PBEsol0 gives Au$_2$Na$_2$SeTe (space group #99) (at a pressure of 1.5 GPa) (remark: doubtful: the k-mesh, or the interpolation on it, may be too coarse) a theoretical min. direct gap of 0.675 eV.
Experiment gives unstrained ZnSe (wurtzite, P63mc) a band gap of 2.8 eV (300 K, direct). HSE06@PBE gives wurtzite zinc selenide ((0001) plane strained biaxially by +2%) a theoretical min. direct gap of 2.293 eV.
DFT-PBEsol predicts that MgLa2O4 (space group I4/mmm) has a theoretical min. direct gap of 2.510 eV.
DFT-PBEsol predicts that LaO$_8$V$_2$Y (space group #119) (shear strain of +2.25% between the [110] and [001] directions) has a theoretical min. direct gap of 2.945 eV.